Simulation summary

## tetragonal ordered Si0.25Ge0.75 (space group No. 115), +3.6% equibiaxial strain in (001), other strain components zero
Tersoff (force field) results
remark: without LO-TO splitting
highest zone-center phonon: 402 cm-1